First-principles data

PBEsol run on HfSiC2 (space group R3m) finished: lowest optical phonon at the zone centre (negative if imaginary) = 125.4 cm⁻¹
rev-vdW-DF2 run on MgSn3O4 (space group I4mm, tetragonal) finished: lowest optical phonon at the zone centre (negative if imaginary) = 88.86 cm⁻¹
LDA run on AlB3P2As2 (space group R3m, rhombohedral) finished: lowest optical phonon at the zone centre (negative if imaginary) = 90.91 cm⁻¹
PET-OMat-S (machine-learned potential) run on Ni2InBi (space group Pmn21, orthorhombic) finished: lowest optical phonon at the zone centre (negative if imaginary) = 67.31 cm⁻¹
MACE-MPA-0 (machine-learned potential) run on Ta4V (space group Fmmm) finished: lowest optical phonon at the zone centre (negative if imaginary) = 48.85 cm⁻¹
PBE run on Ta2NbSi6 (space group C222, orthorhombic) finished: lowest optical phonon at the zone centre (negative if imaginary) = 114.0 cm⁻¹
PET-MAD-S 1.6 (machine-learned potential) run on TaSiC2 (space group P63mc) finished: lowest optical phonon at the zone centre (negative if imaginary) = 71.01 cm⁻¹
PBE+D3(BJ) run on InGaSeTe (space group P3m1) finished: lowest optical phonon at the zone centre (negative if imaginary) = 19.16 cm⁻¹
PET-OMat-S+D3(BJ) (machine-learned potential) run on K5Sr2As3 (space group I4/mmm, tetragonal) finished: lowest optical phonon at the zone centre (negative if imaginary) = 39.31 cm⁻¹
PET-OMAD-S (machine-learned potential) run on Ru2ZnSi (space group P4/mmm) finished: lowest optical phonon at the zone centre (negative if imaginary) = 109.9 cm⁻¹
PBEsol run on YScInN3 (space group I4mm, tetragonal) finished: lowest optical phonon at the zone centre (negative if imaginary) = 96.60 cm⁻¹
EAM (force field) run on CoAgAl (space group P3m1, trigonal) finished: lowest optical phonon at the zone centre (negative if imaginary) = 89.32 cm⁻¹
PBEsol run on Zr4CN (space group Cmmm, orthorhombic) finished: lowest optical phonon at the zone centre (negative if imaginary) = 60.48 cm⁻¹
PBE run on Zr2NbMoC4 (space group C2/m, monoclinic) finished: lowest optical phonon at the zone centre (negative if imaginary) = 123.6 cm⁻¹
PBEsol run on SnGeSeTe (space group R3m, rhombohedral) finished: lowest optical phonon at the zone centre (negative if imaginary) = 71.16 cm⁻¹
Stillinger-Weber (force field) run on Cd2HgS2Se (space group Cm, monoclinic) finished: lowest optical phonon at the zone centre (negative if imaginary) = 79.78 cm⁻¹
optB88-vdW run on GaAlBi2 (space group P3m1, trigonal) finished: lowest optical phonon at the zone centre (negative if imaginary) = 42.94 cm⁻¹
EAM (force field) run on TaMo2 (space group Cmcm, orthorhombic) finished: lowest optical phonon at the zone centre (negative if imaginary) = 94.97 cm⁻¹
PET-OMat-S (machine-learned potential) run on Nb5VN3 (space group Cm) finished: lowest optical phonon at the zone centre (negative if imaginary) = 133.3 cm⁻¹
rev-vdW-DF2 run on MoSeTe (space group P63mc, hexagonal) finished: lowest optical phonon at the zone centre (negative if imaginary) = 26.59 cm⁻¹
PET-OMat-S (machine-learned potential) run on TaWMoP3 (space group P3m1, trigonal) finished: lowest optical phonon at the zone centre (negative if imaginary) = 120.5 cm⁻¹
PET-OMAD-S (machine-learned potential) run on Hf3TiCN3 (space group P4mm) finished: lowest optical phonon at the zone centre (negative if imaginary) = 104.0 cm⁻¹
MACE-MPA-0 (machine-learned potential) run on InCu3O2 (space group R-3m, rhombohedral) finished: lowest optical phonon at the zone centre (negative if imaginary) = 37.49 cm⁻¹
PET-OMat-S (machine-learned potential) run on CrZnTe2 (space group R-3m, rhombohedral) (remark: not the ground state) finished: lowest optical phonon at the zone centre (negative if imaginary) = 67.26 cm⁻¹
PBE run on In4GaP5 (space group R3m, rhombohedral) finished: lowest optical phonon at the zone centre (negative if imaginary) = 39.78 cm⁻¹
Stillinger-Weber (force field) run on Cd2HgSeTe2 (space group Imm2) finished: lowest optical phonon at the zone centre (negative if imaginary) = 54.88 cm⁻¹
MACE-MPA-0+D3(BJ) (machine-learned potential) run on BiSb3Se2Te4 (space group Cm) finished: lowest optical phonon at the zone centre (negative if imaginary) = 44.87 cm⁻¹
PBE run on WGeSi (space group Cmcm, orthorhombic) finished: lowest optical phonon at the zone centre (negative if imaginary) = 122.0 cm⁻¹
EAM (force field) run on Ta2WMo2 (space group Fmmm) finished: lowest optical phonon at the zone centre (negative if imaginary) = 63.75 cm⁻¹
PBEsol run on Ga3PAsSb (space group P3m1) finished: lowest optical phonon at the zone centre (negative if imaginary) = 46.18 cm⁻¹
PET-OMat-S (machine-learned potential) run on SrAgCoAs2 (space group P4/nmm, tetragonal) finished: lowest optical phonon at the zone centre (negative if imaginary) = 61.90 cm⁻¹
SevenNet-0 (machine-learned potential) run on HfZrN2 (space group P4/mmm, tetragonal) finished: lowest optical phonon at the zone centre (negative if imaginary) = -39.91 cm⁻¹